{"formula": "interstitial H near the interface of SiO2 on the polar faces of Al0.25Ga0.75N", "case": "0.0 Å into the amorphous SiO2 from interface 2, the N face, (000-1), of Al0.25Ga0.75N against SiO2, bonded to 1 O at charge +1, bonded to 1 N at charge -1", "xc": "TASK", "remark": "one site in one model; shallow levels aren't counted; the H stays a proton, with its electrons on the stack's own atoms; its depth differs with its charge", "q(EF = E_VBM), Al₀.₂₅Ga₀.₇₅N [e]": 1, "stable charge state at the CBM of Al₀.₂₅Ga₀.₇₅N [e]": -1}